We ran r2SCAN with HSE06 band edges on a Sn-on-Zn antisite in stannite-type Ag2ZnSnS4 and found that its number of unpaired electrons per defect of charge +2 is 0.00, its number of unpaired electrons per defect of charge +1 is 1 and its number of unpaired electrons per defect of charge 0 is 0.00.
When F on O's site in BaSrO2 (R-3m) (in the growth that favours it most) is calculated with r2SCAN with HSE06 band edges, the ΔE_f(q = +1) with the Fermi energy at the VBM is -3.29 eV and the ΔE_f(q = 0) with the Fermi energy at the VBM is 0.70 eV.
When the L12 ScPd3 (110) surface (terminated by a half layer of Pd over ScPd) is calculated with r2SCAN, the specific surface energy is 1.79 J/m2.
When an O self-interstitial in LuBiO3 (C2/c, No. 15) (at the chemical potential limit most favorable to the defect) is calculated with r2SCAN with HSE06 band edges, the formation energy with the Fermi level at midgap is 0.92 eV.
We ran r2SCAN on Sn migration by the interstitial mechanism in AlN (wurtzite, charge +4) (remark: r2SCAN's barrier changed by -0.40 eV from the smaller supercell to the larger, so it may not be converged in the cell's size; In r2SCAN a form with the displaced host atom further from the guest, or the host further rearranged, lies up to 0.5 eV below the lowest compact form; this method missed its lab check) and found that its diffusion barrier in the (0 0 1) plane is 2.61 eV.
We ran r2SCAN on the A15 Zr3Au (100) surface (terminated by a half layer of Zr over Zr2Au) and found that its specific surface energy is 1.87 J/m2.
We ran HSE06 on a defect pair of Be substituting for Ga and a missing Ga atom in β-Ga2O3 (C2/m, No. 12) (remark: Be_Ga–v_Ga can rearrange into a lower defect; the host may rearrange around v_Ga(-2); v_Ga can rearrange into a lower defect) and found that its binding energy E_b (Be_Ga⁻ + v_Ga²⁻ → (Be_Ga–v_Ga)³⁻, positive = bound) is -0.45 eV.
We ran HSE06 on a missing Cu atom in Cu2HgSnSeS3 (Cm, No. 8) and found that its acceptor ionization energy (0/-) is 0.05 eV and its (0/-) charge transition level below the CBM is 0.57 eV.
When a defect pair of F at an interstitial site and H at an interstitial site in α-quartz SiO2 (P3_221, No. 154) is calculated with HSE06 (remark: shallow levels aren't counted), the highest thermodynamically stable charge state is 1 e and the minimum stable charge is -2 e.
When the (010) surface of V2Te2O7F2 (P-1) (ending in O over F) is calculated with r2SCAN+U+rVV10, the specific surface energy is 0.33 J/m2.
We ran r2SCAN on the Ti2NiIr (100) surface (Fm-3m, No. 225) (terminated by NiIr over 2 Ti) and found that its electron work function is 4.77 eV.
When the BiInSe2 (100) surface (C2/m, No. 12) (terminated by a half layer of Bi over a half layer of Bi and 2 Se) is calculated with r2SCAN+rVV10, the displacement of surface bismuth atoms away from the middle of the slab is -0.42 Å.
When the (10-11) surface of LuCuO2 (P63/mmc) (ending in half a plane of Lu over O, from the bulk band edges) is calculated with r2SCAN, the EA is 0.68 eV.
We ran DD-RSH-CAM on N on Se's site in Ag2In2TeSe3 (C2) (site 2b at 0 0.76 0.5) and found that its acceptor ionization energy (0/-) is 0.17 eV and its (0/-) charge transition level below the CBM is 1.09 eV.
We ran HSE06 on NaICl4 (C2/c, No. 15) and found that its calculated band gap energy E_g of the free-standing monolayer is 3.59 eV.
We ran r2SCAN with HSE06 band edges on a Nb-on-Lu antisite in fergusonite LuNbO4 and found that its ZPL for capture of a valence-band hole (initial charge state +1) is 3.24 eV, its lattice relaxation energy for hole capture by the +1 charge state is 0.82 eV, its avg. phonon energy (h⁺ capture at q = +1) is 74 meV, its lower bound on the Huang–Rhys factor S for hole capture in charge state +1 is 11.1, its classical hole capture barrier (q = +1) is 1.78 eV and its PL peak position for radiative hole capture by the +1 charge state is 2.42 eV.
We ran HSE06 on a defect pair of N substituting for O and a missing La atom in rhombohedral LaAlO3 and found that its binding energy E_b (N_O³⁺ + v_La⁰ → (N_O–v_La)³⁺, positive = bound) is 4.12 eV, its binding energy E_b (N_O³⁺ + v_La⁻ → (N_O–v_La)²⁺, positive = bound) is 4.39 eV, its binding energy E_b (N_O³⁺ + v_La²⁻ → (N_O–v_La)⁺, positive = bound) is 3.62 eV, its binding energy E_b (N_O⁰ + v_La³⁻ → (N_O–v_La)³⁻, positive = bound) is 0.27 eV and its binding energy E_b (N_O⁻ + v_La³⁻ → (N_O–v_La)⁴⁻, positive = bound) is -0.50 eV.
When a Li-on-Na antisite in Na2Li(NH2)3 (P4_2/m, No. 84) (Wyckoff 2a, (x, y, z) = (0, 0, 0), μ_i fixed by the compound's decomposition products) is calculated with r2SCAN with HSE06 band edges (remark: further charges may be stable), the formation energy with the Fermi level at midgap is 0.38 eV.
We ran r2SCAN with HSE06 band edges on F substituting for Te in Be5Te3Se2 (I-4m2, No. 119) (crystallographic site 4f, (x, y, z) = (0, 0.5, 0.64)) and found that its (+/0) charge transition level above the VBM is 1.78 eV, its donor ionization energy (+/0) is 0.87 eV, its acceptor ionization energy (0/-) is 1.88 eV and its (0/-) charge transition level below the CBM is 0.78 eV.
We ran r2SCAN+rVV10 with HSE06 band edges on a Zn-on-Cu antisite in kesterite AgCuZnSnSe4 (at the chemical potential limit most favorable to the defect) and found that its formation energy with the Fermi level at midgap is 0.25 eV.
When the (100) surface of VB2O4 (C2/c) (ending in B over O, from the bulk band edges) is calculated with HSE06, the valence band maximum below the vacuum level is 5.36 eV.
We ran r2SCAN with HSE06 band edges on Ba vacancy in Ba2LaTaO6 (P21/c) (remark: further charges may be stable) and found that its ZPL (e⁻ capture at q = -1) is 3.99 eV, its Franck–Condon relaxation energy on electron trapping by the -1 charge state is 1.44 eV, its mean phonon energy E_ph for capture of an electron by the -1 charge state is 54 meV, its lower bound on the HR factor for electron capture at charge -1 is 26.7, its classical ΔE_b for nonradiative electron capture at charge -1 is 1.12 eV and its emission maximum assuming radiative electron capture by a center of charge -1 is 2.54 eV.
We ran r2SCAN with HSE06 band edges on Pm substituting for Sb in schafarzikite-type MgSb2O4 (at the chemical potential limit most favorable to the defect) (remark: further charges may be stable) and found that its formation energy with the Fermi level at midgap is 1.68 eV.
We ran r2SCAN on the (110) surface of Ca2ZnCrN4 (Pmn21) (ending in Zn over N) and found that its displacement of surface zinc atoms away from the middle of the slab is -0.43 Å.